Within optB88-vdW//rev-vdW-DF2, CH3NH2 adsorbed on Si/Ti-terminated C54-TiSi2(131) (axes a < b < c) (remark: the same calculation in rev-vdW-DF2 missed its lab check) is found to have an adsorption energy (negative if bound) of -1.66 eV and a formation energy (against CH4(g), NH3(g) and H2(g)) of -0.63 eV.

Within transition-state theory on HSE06-D3(BJ)//r2SCAN+rVV10, phenol adsorbed on amorphous Al$_{2}$O$_{3}$ with 7.2 OH per 100 Å² of surface (1.11 nm² surface unit cell, gas-phase pressure of 10 Pa) (remark: not checked against measurements; includes a surface proton's move; one patch of a glass that a learned potential made; the slab has a lower form) is found to have a log10 of the equilibrium fractional coverage by the intact molecule, ignoring reactions (250 °C) of -0.9.

P on N's site next to a vacancy of N in wurtzite GaN (P63mc) (charge 0, spin 1/2, about Cs symmetry, nucleus: Ga with 4 N at 1.94 to 1.96 Å, 5.57 Å from the atom with the most spin, mean of 2 alike) was studied in r2SCAN on HSE06 geometries, where its quadrupole coupling eQVzz/h of ⁶⁹Ga equals 5.29 MHz and its net spin on the atom (in its Voronoi cell) equals 0.005 electrons.

Ni(tmeda)Cl2 adsorbed on Ni/Si-terminated NiSi(010) (axes b < a < c) (tmeda: tetramethylethylenediamine) was studied in r2SCAN+rVV10//rev-vdW-DF2 (remark: the same calculation in rev-vdW-DF2 missed its lab check; may be bound too weakly, as this method favours another spin; some starts fell apart, so it may be short-lived), where its adsorption energy (negative if bound) equals -2.58 eV and its formation energy (against Ni(s), CH4(g), NH3(g), HCl(g) and H2(g)) equals 2.49 eV.

The model's only Mo atom bonded to five Mo and three O in the electrode in a stack of Mo(110)/a-Al$_{2}$O$_{3}$/Mo(110) stack with 6.2 extra O atoms per nm² was studied in PBEsol on r2SCAN geometries (remark: atoms' shifts narrowly missed their lab check; one small model of the interface; the stack has a lower, rebuilt form), where its initial-state Mo 3d binding-energy shift (relative to the mean line inside the electrode) equals 0.68 eV.

Within CCSD(T)//ωB97X-D3(BJ), the gas-phase dissociative ionization e⁻ + BCl3(OMe2) → BCl3⁺ + Me2O + 2 e⁻ (remark: not checked against measurements) is found to have a thermochemical threshold energy at 0 K of 12.12 eV.

Within r2SCAN+rVV10, La,Si-codoped polar orthorhombic (Pca2_1) ZrO$_{2}$ with La on 6.25% and Si on 3.12% of the cation sites and compensating vacancies on 1.56% of the O sites (0 GPa, Zr$_{29}$La$_{2}$SiO$_{63}$ quasirandom supercell, single configuration) is found to have an effective coordination number of O of 3.1 and a mean bond length of O of 2.113 Å.

gaseous GaMe2(NH3) (name: amminedimethylgallium) was studied in binary-encounter-Bethe (BEB) theory on Hartree-Fock orbitals with an ωB97M-V threshold (remark: not checked against measurements), where its total electron-impact ionization cross section at 50 eV equals 12.5 Å², its total electron-impact ionization cross section at 70 eV equals 13.0 Å², its total electron-impact ionization cross section at 100 eV equals 12.5 Å², its total electron-impact ionization cross section at 200 eV equals 9.90 Å², its total electron-impact ionization cross section at 500 eV equals 5.93 Å² and its total electron-impact ionization cross section at 1000 eV equals 3.67 Å².